HISS run on indium gallium zinc oxide (space group P2/m, No. 10), Ga–vacancy defect pair (Ga(Zn)–V(Zn)), no cation disorder, net spin moment per supercell 1 μB in charge state 0 and 0 μB in charge state -1 (remark: one charge is never the lowest (negative U); such values missed their lab check) finished: vertical emission energy if radiative (electron capture at charge 0) = 1.33 eV, vertical photoionization energy (electron release from charge -1) = 3.84 eV, vertical emission energy if radiative (hole capture at charge -1) = 0.20 eV, vertical photoionization energy (hole release from charge 0) = 2.71 eV
harmonic transition-state theory on optB88-vdW//rev-vdW-DF2 run on reaction Ru(Cp)* + O* → Ru* + cyclo[CH(O)CHCHCHCH]* on Ru(10-15) (remark: the same calculation in rev-vdW-DF2 missed its lab check on barriers; an adsorbate's ring lies on the surface, and has nearly left its metal; the saddle is only one stage's, and another may be higher; the barrier may be far too high, as the path may not begin at the reactant's lowest pose; DFT didn't follow the whole path) finished: log10 of the forward rate constant in s⁻¹ (200 °C, per site at unit coverages) = -12.0, log10 of the forward rate constant in s⁻¹ (300 °C, per site at unit coverages) = -7.6, log10 of the forward rate constant in s⁻¹ (400 °C, per site at unit coverages) = -4.6
DFT-r2SCAN run on HfB2 (space group P6/mmm), W migration by the interstitial mechanism (remark: not checked against measurements; a lower path may be missing) finished: migration barrier (within the (001) plane) = 2.42 eV, upper bound on the migration barrier (in all three dimensions) = 2.76 eV, migration barrier as a true interstitial, never resting on a host atom's site = 2.05 eV
DFT-HSE06 run on monoclinic gallium sesquioxide, Zn–H defect pair (Zn(Ga)–H(i)), on Ga bonded to 4 O at 1.84 Å on average, magnetization 1 μB per cell at charge +1 and 0 μB per cell at charge 0 finished: transition level above valence band (+1/0) = 0.67 eV, transition level below conduction band (+1/0) = 3.54 eV
r²SCAN+rVV10 run on tetragonal ZrO2:Ge,Ti (P42/nmc, 6.25% Ge and 6.25% Ti relative to all cations), no applied stress, one SQS realization with cell contents Zr28Ge2Ti2O64 finished: mean Bader charge of Ge = 2.50 e, mean Bader charge of Zr = 2.70 e, mean Bader charge of Ti = 2.36 e, mean Bader charge of O = -1.33 e
RPBE//rev-vdW-DF2 run on decomposition of WOCl4* to WCl4* + O* over silicon-terminated tetragonal WSi2(112) with preadsorbed hydrogen (7.2 atoms/nm²), A = 1.24 nm² (remark: the layer rearranges into a higher form than its reference, and a lower one may exist; any barrier to entering the layer is left out; DFT didn't follow the whole path) finished: energy of the transition state relative to the gas-phase reactant = 1.35 eV
optB88-vdW//rev-vdW-DF2 run on the reaction SiH4* + I* → SiH3* + HI* on Si-terminated tetragonal MoSi2(112) precovered with 5.6 I per nm², 1.24 nm² cell (remark: not checked against measurements; the surface itself rearranges; the layer rearranges into a higher form than its reference, and a lower one may exist; the search may have missed a lower arrangement of the layer) finished: reaction energy (each species adsorbed separately) = 0.57 eV
HSE06-D3(BJ)//r²SCAN+rVV10 run on clean InN(0001) surface with indium adatoms in a (2×2) arrangement, reaction HCl(g) → Cl* + H* (dissociative adsorption; Cl goes to the In adatom and H to the In rest atom) at an adatom and the nearest rest atom (bare In and bare In), surface supercell of 1.30 nm² (remark: not checked against measurements; its electronic state is in doubt; the path was followed in a higher electronic state) finished: reaction energy (from the separated reactants to the product) = -1.80 eV
DD-RSH-CAM run on cubic strontium titanium trioxide (space group Pm-3m, No. 221), Ca atom occupying a Sr lattice site (Ca(Sr)) (remark: the carriers may be the host's own; a charge may not be stable) finished: highest stable charge = 2 e
HSE06 on r²SCAN geometries run on amorphous In-Ga mixed oxide with a molar In-to-Ga ratio of 2:1, O atom (bonded to 3 In and 1 Ga at 1.93 to 2.49 Å), pristine structure from quench run 4 (remark: such values missed their lab check; a learned potential made the glass; the sign means little, as η is near 1) finished: quadrupole coupling C_Q of ¹⁷O = 4.06 MHz
r²SCAN ΔSCF on r²SCAN+rVV10 geometries run on AlN(0001) surface with three F atoms per four surface Al atoms, Ti atom (bonded to 4 Cl, and to 2 F of the surface) of intact adsorbed TiCl4, surface concentration Γ = 1.00 nm⁻² (remark: not checked against measurements; the slab has an unscreened polarization field; a bond of the surface opens; less sure, as electrons probably drifted into a level that the hole pulls down; less sure for a transition metal in a compound) finished: core-level Ti 2p3/2 binding-energy shift (relative to Ti bonded to 4 Cl in gaseous TiCl4) = -0.04 eV, final-state (screening) part of the Ti 2p3/2 shift (relative to Ti bonded to 4 Cl in gaseous TiCl4) = -1.37 eV
DFT-r2SCAN run on zincblende carborundum, Sn atom occupying a C lattice site (Sn(C)), charge state +2, 2 unpaired electrons (remark: rough, as its electronic state depends on the k-points) finished: displacement of Sn from the lattice site = 0.04 Å